{"compound": "WOBr4", "space_group": "I4/m", "method": "r2SCAN+rVV10", "electron effective mass in the ab plane [m0]": 0.86, "electron mass parallel to the c-axis [m0]": 5.0}
{"compound": "C18H12CuKN2O2", "space_group": "P-1", "method": "r2SCAN+rVV10", "electron m* at 2° relative to the a axis [m0]": 2.8, "effective mass of electrons at an angle of 16° to the normal of the ab plane [m0]": 17, "effective electron mass along a direction 18° from [010] [m0]": 34}
{"compound": "Sr2Ti4O9F2", "space_group": "C2/m", "method": "r2SCAN", "effective mass of electrons along the crystallographic b axis [m0]": 1.1, "electron m* at 8° relative to the c axis [m0]": 7.3, "electron effective mass at 8° from the normal to the bc plane [m0]": 8.9}
{"compound": "Tl3ErBi2Se6", "space_group": "C2/m", "method": "r2SCAN+rVV10", "electron effective mass m_e* at 13° to [10−1] [m0]": 0.18, "effective mass of electrons along the crystallographic b axis [m0]": 0.33, "electron effective mass m_e* at 18° to [101] [m0]": 0.39}
{"compound": "titanic chloride", "space_group": "P2_1/c", "method": "r2SCAN+rVV10", "effective mass of electrons along the crystallographic b axis [m0]": 12, "electron effective mass at 4° from the normal to the bc plane [m0]": 14, "electron m* at 4° relative to the c axis [m0]": 46}
{"compound": "C7H10N2O5", "space_group": "P2_1", "method": "r2SCAN+rVV10", "electron effective mass along a [m0]": 6.5, "effective mass of electrons along the crystallographic b axis [m0]": 9.8}
{"compound": "Cs2CdZnP2", "space_group": "Ibam", "method": "r2SCAN+rVV10", "electron mass parallel to the c-axis [m0]": 0.20, "electron effective mass along a [m0]": 0.20, "effective mass of electrons along the crystallographic b axis [m0]": 1.4}
{"compound": "Bi3RuO7", "space_group": "C222_1", "method": "r2SCAN", "electron mass parallel to the c-axis [m0]": 0.43, "effective mass of electrons along the crystallographic b axis [m0]": 0.79, "electron effective mass along a [m0]": 1.6}
{"compound": "CsAsS2", "space_group": "C2/c", "method": "r2SCAN+rVV10", "effective mass of electrons along the crystallographic b axis [m0]": 0.60, "electron m* at 3° relative to the a axis [m0]": 0.64, "effective mass of electrons at an angle of 3° to the normal of the ab plane [m0]": 6.7}
{"compound": "LiMn3Ti2O10", "space_group": "P1", "method": "r2SCAN+U", "m_e* along [1−10] [m0]": 4.6, "m_e* along [111] [m0]": 40}
{"compound": "BaSiTeO6", "space_group": "P-31c", "method": "r2SCAN", "electron effective mass in the ab plane [m0]": 0.49, "electron mass parallel to the c-axis [m0]": 1.1}
{"compound": "Pr(NH2SO3)3·2H2O", "space_group": "P-1", "method": "r2SCAN+rVV10", "electron m* at 8° relative to the a axis [m0]": 4.5, "effective electron mass along a direction 12° from [010] [m0]": 6.1, "effective mass of electrons at an angle of 14° to the normal of the ab plane [m0]": 8.7}
{"compound": "CaSnN2", "space_group": "I-42d", "method": "r2SCAN", "electron effective mass in the ab plane [m0]": 0.32, "electron mass parallel to the c-axis [m0]": 0.23}
{"compound": "CeNbN3", "space_group": "P2_1/m", "method": "r2SCAN", "electron mass parallel to the c-axis [m0]": 4.5, "effective mass of electrons along the crystallographic b axis [m0]": 16, "effective electron mass along a* [m0]": 29}
{"compound": "C11H13N5O4", "space_group": "P2_1", "method": "r2SCAN+rVV10", "electron effective mass along a [m0]": 2.9, "effective mass of electrons along the crystallographic b axis [m0]": 11}
{"compound": "KTl2USe4", "space_group": "P2/m", "method": "r2SCAN+rVV10", "effective mass of electrons along the crystallographic b axis [m0]": 3.1, "effective mass of electrons at an angle of 3° to the normal of the ab plane [m0]": 27, "electron m* at 3° relative to the a axis [m0]": 41}
{"compound": "C14H10F2O4S2", "space_group": "P-1", "method": "r2SCAN+rVV10", "electron m* at 8° relative to the a axis [m0]": 5.8, "effective electron mass along a direction 20° from [010] [m0]": 24, "effective mass of electrons at an angle of 10° to the normal of the ab plane [m0]": 46}
{"compound": "Rb2Sc2TiS6", "space_group": "C2/m", "method": "r2SCAN+rVV10", "effective mass of electrons along the crystallographic b axis [m0]": 1.0, "electron m* at 5° relative to the a axis [m0]": 1.3, "effective mass of electrons at an angle of 5° to the normal of the ab plane [m0]": 4.8}
{"compound": "Bi3AsS6", "space_group": "P2_1/m", "method": "r2SCAN+rVV10", "effective mass of electrons along the crystallographic b axis [m0]": 0.14, "effective mass of electrons at an angle of 9° to the normal of the ab plane [m0]": 1.0, "electron m* at 9° relative to the a axis [m0]": 1.2}
{"compound": "Cu2Ga2Te3Se", "space_group": "C2", "method": "r2SCAN+rVV10", "electron m* at 19° relative to the a axis [m0]": 0.084, "effective mass of electrons along the crystallographic b axis [m0]": 0.097, "effective mass of electrons at an angle of 19° to the normal of the ab plane [m0]": 0.10}
{"compound": "Ge3Se2I2", "space_group": "C2/m", "method": "r2SCAN+rVV10", "effective mass of electrons along the crystallographic b axis [m0]": 0.15, "electron m* at 4° relative to the a axis [m0]": 0.18, "effective mass of electrons at an angle of 4° to the normal of the ab plane [m0]": 8.4}
{"compound": "Ho3ReO7", "space_group": "C222_1", "method": "r2SCAN", "electron effective mass along a [m0]": 1.4, "effective mass of electrons along the crystallographic b axis [m0]": 14}
{"compound": "C8H12Cl2CuN6", "space_group": "P2_1/c", "method": "r2SCAN+rVV10", "electron m* at 4° relative to the a axis [m0]": 12, "effective mass of electrons along the crystallographic b axis [m0]": 32}
{"compound": "Sm2ReO5", "space_group": "P4/n", "method": "r2SCAN", "electron effective mass in the ab plane [m0]": 0.90, "electron mass parallel to the c-axis [m0]": 2.0}